First-principles data

When a C atom (in C4H10N; bonded to 3 H and C; one of 2 alike) of reacted SiH2(NEt2)2 (split into C4H12NSi (on Si) and C4H10N (on Si)) on bare Si(100) in the p(2×2) buckled-dimer reconstruction (surface concentration Γ = 0.42 nm⁻²) is calculated with r2SCAN on r2SCAN+rVV10 geometries (remark: other products may be lower), the ground-state partial charge on C from Bader analysis is -0.04 e, the net Bader charge of the core-ionized carbon atom, core-hole charge included is -1.09 e, the extra electrons in the adsorbate's Bader volumes with the core hole relative to the ground state (overestimate of charge transfer) is 0.19 and the spread of the C 1s initial-state shifts across like atoms (highest minus lowest) is 0.23 eV.
When the open step (edge ∥ [11-2]) on the (111) surface (Ti termination) of cubic titanium nitride TiN (Fm-3m, no. 225) (unreconstructed monolayer-height step, vicinal (243), L = 8.9 Å, edge termination ranked second in PBEsol energy at midway μ, lowest-coordinated atom 2-fold Ti, no excess or deficit of atoms, mean over the Ti atoms having 3 neighbours inside 2.53 Å) is calculated with DFT-PBEsol, the outward relaxation perpendicular to the vicinal surface relative to the bulk-terminated position is -0.10 Å, the average relative bond-length change Δd/d_bulk is -3.8 % and the centre of the occupied d band (εd − EF) is -2.50 eV.
We ran harmonic transition-state theory on rev-vdW-DF2 on the reaction Al(C2H5)3I* + Cu* → Al(C2H5)2I* + Cu(C2H5)* on Al/Cu-terminated η2-CuAl(001) (axes b < c < a) (remark: this method missed its lab check on barriers; the path's real top is probably higher; only an estimate, as no saddle converged) and found that its lg(kf/s⁻¹) at 200 °C, site-normalised, unit coverages is 5.0, its lg(kf/s⁻¹) at 300 °C, site-normalised, unit coverages is 6.4, its lg(kf/s⁻¹) at 400 °C, site-normalised, unit coverages is 7.3 and its base-10 logarithm of the per-site reverse rate constant in s⁻¹ at 300 °C and unit coverages is -1.1.
We ran r2SCAN+rVV10 on a short-circuited ZrN(110)/Hf0.5Zr0.5O2(001)/ZrN(110) capacitor with a ferroelectric Pca2_1 film (8 cation planes thick, ordered alloy, rock-salt ZrN strained to fit the film, abrupt single-domain model, polarization counted from cubic fluorite, at the interface that the polarization points away from) (remark: not checked against measurements; the electrode is strained by up to 6.4%; an electrode reconstructed; the film reconstructed here) and found that its out-of-plane separation Δz between the film's outermost cations and the electrode's terminating plane is 2.87 Å, its electrode rumpling (first atomic layer) is 1.55 Å, its area-normalized Bader charge of the adjacent half-electrode is 2.79 e/nm², its average Bader charge per O atom in the film's outermost O layer is -1.36 e and its maximum protrusion of film oxygen beyond the film's outermost cations is 1.50 Å.
We ran rev-vdW-DF2 on the band of the C-O stretch of CO bonded to Mo (the lower in wavenumber of 2 such; 4 modes per cell) at the reacting site after the step Mo(CO)6 → Mo(CO)5* + CO* on uncovered (111) face of aluminum (1.1 nm² surface cell) (remark: such values missed their lab check in r2SCAN+rVV10; the product may have lower forms) and found that its intensity-weighted band center in the harmonic approximation is 1967 cm^-1.
We ran DFT-r2SCAN on Ti substituting for Ni at the coincidence interface of NiAl(110) with bcc Ta(110) (area per solute 0.70 nm², surface cell ratio 2:3, relative rotation 0°, residual Ta strain 0.1% / 0.1%) (remark: this method missed its lab check; an idealized interface, with no sites tried inside the Ta; the conductor would break within itself first) and found that its Rice-Wang change in work of separation per solute atom, solute on the NiAl fracture surface (negative if embrittling) is -0.06 eV and its solute-induced change in the work of separation per unit area, with the solute left on the NiAl fracture surface is -0.01 J/m^2.
When Au substituting for Hf in zircon-type HfSiO4 is calculated with DFT-r2SCAN (remark: the spin is unsure), the no. of unpaired e⁻ (charge +3) is 0.0, the no. of unpaired e⁻ (charge +1) is 0.0, the no. of unpaired e⁻ (charge 0) is 1, the no. of unpaired e⁻ (charge -1) is 0.0, the no. of unpaired e⁻ (charge -2) is 1 and the no. of unpaired e⁻ (charge -3) is 0.0.
When a C atom (in C8H22N2Si; bonded to N and 3 C; C-N 1.48 Å, C-C 1.53 Å) of reacted SiH2(NHtBu)2 (turned into C8H23N2Si (with H from the slab, on Ru)) on Ru(0001), with a full layer of H in fcc hollows (coverage 0.63 per nm²) is calculated with RPBE ΔSCF on r2SCAN+rVV10 geometries (remark: not checked against measurements; other products may be lower; the hole is probably overscreened in this small cell; a charge-transfer final state, so the main line may lie higher), the core-level C 1s binding-energy shift (relative to C bonded to N and 3 C in gaseous SiH2(NHtBu)2, after adding the adsorbate-free surface's work function) is 0.13 eV.